{"compound": "atomic B on the Rh(110) surface", "system": "1.6 B atoms/nm², most stable site", "method": "rev-vdW-DF2", "frozen-host frequency of the lowest-lying of the three vibrational modes of the boron atom [cm⁻¹]": 295, "middle of the three vibrational frequencies of B (host atoms fixed) [cm⁻¹]": 427, "largest of the three boron vibration frequencies in the rigid-lattice approximation [cm⁻¹]": 652}
{"compound": "As on Ga's site with added H near the interface of Al2O3 on As-terminated In0.5Ga0.5As(001)", "system": "distance from interface 1 2.3 Å, within In₀.₅Ga₀.₅As, upper (001) face ending in As and adjoining Al₂O₃", "method": "HSE", "remark": "one site in one model; not checked against measurements", "H dissociation energy to an interstitial site 9.1 Å into In₀.₅Ga₀.₅As, EF at EV of In₀.₅Ga₀.₅As (positive if bound) [eV]": 0.85, "Eb (positive = bound) vs. H_i at 9.1 Å depth in In₀.₅Ga₀.₅As, EF = (EV + EC)/2 of In₀.₅Ga₀.₅As [eV]": 1.06, "E_bind(H) w.r.t. H_i 9.1 Å into In₀.₅Ga₀.₅As, positive if bound, EF at CBM(In₀.₅Ga₀.₅As) [eV]": 1.06}
{"compound": "cubic molybdenum", "space_group": "Im-3m", "system": "pair of boron and nitrogen interstitials, 3.66 Å pair in a 108-site cell, first shells of 6 Mo for B and 6 Mo for N, 1 host atom common to both", "method": "PBEsol on rescaled r²SCAN geometries", "remark": "not checked against measurements; the interaction reaches far, so further shells and periodic images may matter", "Eb (positive if bound) [eV]": 0.418}
{"compound": "ordered Hf₀.₅Zr₀.₅O₂", "space_group": "Pc", "system": "W_Hf-Y_Hf pair, polar orthorhombic phase, Hf and Zr in alternate (001) planes, charge -1, spin 1, about C1 symmetry, nucleus: W with 7 O at 2.03 to 2.29 Å, part of the defect and with the most spin", "method": "PBEsol on HSE06 geometries", "∫(ρ↑ − ρ↓) dV over the atom's Voronoi cell [electrons]": 1.375}
{"compound": "monoclinic ordered Ga₀.₁₂₅Al₀.₈₇₅N", "space_group": "Cm", "system": "Arᵢ, ordered phase of the alloy", "method": "r²SCAN", "remark": "the spin is unsure; a lower state may be missing; the guest may have taken a host atom's site", "number of unpaired electrons in the +3 charge state": 1, "m_loc(Ar), q = +3, PAW-sphere projection [μB]": 0.00}
{"compound": "tetragonal ordered AlSb₀.₅As₀.₅", "space_group": "P-4m2", "system": "Au_Al, ordered phase of the alloy", "method": "HSE", "most positive stable charge state [e]": 0.00}
{"compound": "the transition state for diffusion of C into the ferromagnetic Ni(111) surface", "system": "2.1 C atoms/nm², between its most stable site on the surface and that up to 2.15 Å deep", "method": "rev-vdW-DF2", "greatest distance moved by a host atom [Å]": 0.40, "host-lattice strain energy [eV]": 1.04}
{"compound": "single-layer WSe₂ nanosheet", "system": "one impact of a neutral 15 eV Ar atom, incidence angle 0°, b = 0.51 Å from the topmost Se and b = 1.48 Å from W 1.7 Å below the top, T_slab = 0 K, depth below the uppermost host atom, negative above", "method": "r²SCAN molecular dynamics", "remark": "one trajectory, not a mean", "distance from the projectile to the nearest atom at 1.3 fs [Å]": 3.87, "distance from the projectile to the nearest atom at 8.9 fs [Å]": 3.23, "distance from the projectile to the nearest atom at 16.6 fs [Å]": 2.60, "distance from the projectile to the nearest atom at 24.9 fs [Å]": 2.01, "distance from the projectile to the nearest atom at 31.3 fs [Å]": 1.78, "distance from the projectile to the nearest atom at 40.8 fs [Å]": 2.06}
{"compound": "Cl at the (21-31) TB in hcp Ru", "system": "0.93 nm² per solute atom", "method": "r²SCAN", "remark": "only its sign was checked against measurements; the host has moments that may be an artifact", "solute-induced change in the work of separation per solute atom in the Rice-Wang model, solute staying where cleavage leaves it (negative = embrittling) [eV]": -3.73, "Δ(2γ_int), solute left at its as-cleaved site [J m-2]": -0.64}
{"compound": "wurtzite-type GaN with magnesium substituted on 4.17% and tantalum on 2.08% of the cation sites", "system": "zero pressure, single Ga₄₅Mg₂TaN₄₈ SQS realization, uniform (no nucleation or domain walls) switching through the layered hexagonal structure", "method": "HSE06 on r²SCAN+rVV10 geometries", "remark": "not checked against measurements", "polarization switching barrier [meV per formula unit]": 433.5}
{"compound": "cubic scandium oxide", "space_group": "Ia-3", "system": "Nᵢ, each chemical potential set to the energy per atom of the pure element", "method": "HSE", "remark": "a lower state may be missing; not checked against measurements", "formation energy in the -1 charge state with the Fermi level at the valence band maximum [eV]": 7.43}
{"compound": "Sn→Al substitution (Sn in place of Al) at the Σ3 (112)[1-10] symmetric tilt GB in CsCl-structure RhAl", "system": "0.87 nm² per solute atom", "method": "r²SCAN", "remark": "not checked against measurements", "energy of the solute at its most stable segregation site minus that on a substitutional site in bulk RhAl [eV]": -0.89}
{"compound": "H₂O₂-mediated cleavage of the Ta–N bond in aqueous solution (O–O bond preserved, oxidised tantalum nitride surface modelled as a TaO(OH)₂-NHTaO(OH)₂ cluster)", "system": "with 3 extra explicit water molecules and 1 M etchant, route where the new group first attaches to the metal", "method": "ωB97M-V/SMD//B3LYP-D4", "remark": "this method missed its lab check; the metal has fewer neighbors than in many solids, so may react far more easily than its film; the metal may hold too few waters; ωB97M-V's barriers on metals are below measured ones; forms with a further bridge, which can be much lower, were left out", "Gibbs free energy barrier at 25 °C (largest rise from the reactants or any preceding minimum) [kJ/mol]": 43.0, "lg(k/s⁻¹) per bond from Eyring theory at 25 °C and c(etchant) = 1 mol/L": 5.3}
{"compound": "the reaction CH3C(O)CHC(CH2)O* → CH2C(O)CHC(CH2)O* + H* on Al/Ru-terminated RuAl(110)", "method": "harmonic transition-state theory on optB88-vdW//rev-vdW-DF2", "remark": "the same calculation in rev-vdW-DF2 missed its lab check on barriers", "log10 of the forward rate coefficient in s⁻¹ at 200 °C": 8.6, "log10 of the forward rate coefficient in s⁻¹ at 300 °C": 9.3, "log10 of the forward rate coefficient in s⁻¹ at 400 °C": 9.8, "log₁₀(k_−1/s⁻¹), reverse step, per site with θ = 1 for each reacting adsorbate, T = 300 °C": 7.8}
{"compound": "an adlayer of atomic B on Ir(100)", "system": "1.19 nm² cell", "method": "optB88-vdW//rev-vdW-DF2", "remark": "lies above a mixture of thinner and denser layers in rev-vdW-DF2", "adsorbate formation energy averaged over the layer, 10.1 nm⁻², with chemical potentials set by BH₃(g) and H₂(g) [eV]": -1.77}
{"compound": "bare GaN(10-10)", "system": "ordered monolayer of the thiol C6H5F9S (R-SH → RS* + H*, R = 1H,1H,2H,2H-perfluorohexyl, H* on a surface anion)", "method": "r²SCAN+rVV10 on rev-vdW-DF2 geometries", "remark": "this kind of calculation missed its lab check", "surface coverage that minimizes the energy per molecule (out of 2.03, 2.43 and 3.04) [molecules/nm²]": 2.03}
{"compound": "reaction 1/2 [Al(N(CH3)2)3]2(g) + NiCp(NO)(g) → NiAl(s) + CpH(g) + 3 CH3NCH2(g) + 1/2 N2(g) + H2O(g)", "method": "rev-vdW-DF2", "remark": "this method missed its lab check, putting depositions too far uphill", "electronic contribution to the reaction energy [eV]": 1.63, "reaction Gibbs energy at 200 °C with all gaseous species at partial pressures of 1 bar [eV]": -1.90, "reaction Gibbs energy at 300 °C with all gaseous species at partial pressures of 1 bar [eV]": -2.56, "reaction Gibbs energy at 400 °C with all gaseous species at partial pressures of 1 bar [eV]": -3.21}
{"compound": "otherwise H-terminated Si(111)", "system": "band of the scissor of SiH2 bonded to two Si (one mode per cell) at the reacting site after the step Si2H6(g) → Si2H5* + H* (at two neighbouring top atoms (bare Si and bare Si)), A_cell = 1.2 nm²", "method": "GGA-PBEsol", "remark": "the product may have lower forms", "harmonic vibrational frequency [cm⁻¹]": 860}
{"compound": "amorphous InGaZnO₄ slab bearing 6.9 OH per square nanometer of surface", "system": "band of the bend of OH bonded to Ga (one mode per cell) at the reacting site before the step O-H* + O-Si(SiCl3)Cl2* → (O)2Si(SiCl3)Cl* + HCl (earlier: Si2Cl6 binds at O-H and loses Cl as HCl; SiCl3 = trichlorosilyl), A_cell = 1.2 nm²", "method": "GGA-PBEsol", "remark": "such values missed their lab check in r2SCAN+rVV10; one small patch, and a learned potential made the glass", "harmonic vibrational frequency [cm⁻¹]": 835}
{"compound": "amorphous oxide of In and Zn in the atomic ratio 2:1", "system": "Zn atom (bonded to 4 O at 1.92 to 1.98 Å), pristine, quenched model 6", "method": "LAK on r²SCAN geometries", "remark": "such values missed their lab check; a learned potential made the glass", "C_Q(⁶⁷Zn) [MHz]": -13.1}
{"compound": "gas-phase dissociative electron attachment e⁻ + Te(OiPr)2 → Te(OiPr)⁻ + OiPr", "method": "CCSD(T)//ωB97X-D3(BJ)", "remark": "not checked against measurements", "thermochemical reaction threshold ΔE(0 K) [eV]": 0.69}
{"compound": "hydroxyl-terminated monoclinic HfO₂(-111) with 2.3 terminal and 2.3 bridged OH per nm²", "system": "band of the antisymmetric C-H stretch of CH3 bonded to S (2 modes per cell) at the reacting site after the step OH* + MeSO3H → O3SMe* + H2O, A_cell = 1.3 nm²", "method": "GGA-PBEsol", "remark": "not checked against measurements; the product may have lower forms", "IR intensity per cell from the dynamic dipole normal to the surface [km/mol]": 0.3}
{"compound": "(10-10) surface of β-Si₃N₄ bearing 4.5 NH₂ and 4.5 NH per square nanometer", "system": "band of the Si-C stretch of CH3 bonded to Si (mixed with the rock of CH3 bonded to Si; 3 modes per cell) at the reacting site after the step N-H* + SiMe3(NMe2) → N-SiMe3* + HNMe2, A_cell = 1.3 nm²", "method": "HSE06-D3(BJ)", "remark": "the product may have lower forms", "⟨d⟩ of the stretching bonds [Å]": 1.875}
{"compound": "clean Ag(111) surface", "system": "band of the symmetric Si-C stretch of CH3 bonded to Si (one mode per cell) at the reacting site after the step SiMe3(NMe2) → SiMe3* + NMe2*, A_cell = 1.2 nm²", "method": "GGA-PBEsol", "remark": "such values missed their lab check in r2SCAN+rVV10; the product may have lower forms", "harmonic vibrational frequency [cm⁻¹]": 597}